DFT results

At the r²SCAN+rVV10 level, a free-standing (111) slab of polar orthorhombic (Pca21) Hf0.5Zr0.5O2 with 3 cation layers (polar axis: c, ordering: alternate Hf and Zr planes, adsorbates: none) (remark: not checked against measurements) shows an out-of-plane distance between metal-ion layers 1 and 2, numbered from the positively poled face of 2.919 angstrom and an out-of-plane distance between metal-ion layers 2 and 3, numbered from the positively poled face of 2.951 angstrom.